Calculated properties

Calculations on the (110) surface of ZnV2O6 (space group Amm2) (5.6 Å film) with DFT-HSE06 yield a conduction band minimum below the vacuum level of 5.19 eV.

Calculations on FrNa2AsS4(1 0 0) surface (space group I-42m) (14.4 Å film) with DFT-HSE06 yield a conduction band minimum below the vacuum level of 3.05 eV.

With DFT-HSE06, we obtain for a neutral Se vacancy (site 1 of 4) in a sheet of Mo3S2Se4 (27-atom cell) (remark: doubtful) a conduction band minimum below the vacuum level of 4.19 eV.

With DFT-r2SCAN, we obtain for lanthanum lutetium oxide(11-20) surface (space group P6_3/mmc) (5.7 Å film) a conduction band minimum below the vacuum level of 1.44 eV.

With r²SCAN+D3(BJ), we obtain for a two-dimensional (2D) nanosheet of Sn2PtS6 (space group C2/m) (2 layers) a conduction band minimum below the vacuum level of 4.87 eV.

Calculations on a neutral Te vacancy (site 2 of 2) in a sheet of Mo2SSeTe2 (36-atom cell) with DFT (LDA) (remark: doubtful) yield a conduction band minimum below the vacuum level of 4.44 eV.

Calculations on a two-dimensional (2D) nanosheet of lead(II) oxide (space group Pnma) (2 layers) with DFT-HSE06 yield a conduction band minimum below the vacuum level of 2.24 eV.

Calculations on Bi3InTe6(1 1 0) surface (space group Cmc2_1) (9.6 Å film) with DFT-r2SCAN yield a conduction band minimum below the vacuum level of 4.60 eV.